First-principles data

According to a fit to the RPA's screening (on r2SCAN's bands), Sr$_{2}$BN$_{2}$(N$_{3}$) (P2/m) has an inverse range of the screening of 1.30 Å⁻¹.
At the r2SCAN meta-GGA level, the scandium niobium germanide ScNbGe (I4/mmm) shows a volume of 19 Å³/atom.
According to r2SCAN meta-GGA, Ti2SiP (P21/m) has a shear modulus of 60 GPa and a Young's modulus of 158 GPa.
According to r2SCAN+U, CrO(OH) (Pmn21) has an energy of formation of -1.9 eV/atom. In experiments on Cr2O3(H2O) (phase not stated), the formation enthalpy is -360 kcal/mol (298 K).
According to DFT (PBE), the Nd-Tl compound Nd$_{2}$Tl (P6$_{3}$/mmc) (remark: 4f moments left out) has a net moment of 0.3 μB/atom.
According to DFT (PBE), L12 Pt$_{3}$Pb (Pm-3m) has a bulk modulus of 172 GPa.
According to r2SCAN meta-GGA, the lanthanum cerium iridium phosphide LaCeIr$_{4}$P$_{4}$ (P4mm) has an energy of formation of -1.1 eV/atom.
At the r2SCAN meta-GGA level, the yttrium osmium germanide YOsGe (P4/nmm) shows a density of 9.75 g/cm³, an energy above competing phases of 95 meV/atom, a cohesive energy of 5.93 eV/atom and a states at Fermi level of 0.68 per eV per atom.
According to r2SCAN meta-GGA, double perovskite Sr$_{2}$LuTaO$_{6}$ has an electronic permittivity of 4.12, a lowest optical vibration at Γ of 84 cm⁻¹ and a highest vibration at Γ, with the longitudinal shift of 812 cm⁻¹.
According to r2SCAN meta-GGA, NiAs-type FeSb (P63/mmc) has a density of 7.99 g/cm³, an energy above competing phases of 90 meV/atom, a cohesive energy of 3.52 eV/atom and a states at Fermi level of 0.51 per eV per atom. When it is measured, the density is 8.05 g/cm³ (hexagonal, X-ray diffraction).
At the DFT (PBE) level, the rubidium lutetium bromide Rb$_{3}$Lu$_{2}$Br$_{9}$ (P-3m1) shows a net moment of 0.0 μB/atom.
According to r2SCAN+rVV10, the thallium mercury beryllium fluoride Tl$_{2}$HgBe$_{2}$F$_{8}$ (R-3m) has a density of 7.21 g/cm³, an energy above competing phases of 0 meV/atom and a cohesive energy of 4.19 eV/atom.